[PBEsol] Si: silicon with 3 O added, structure beed22: E − E_start = -0.58 eV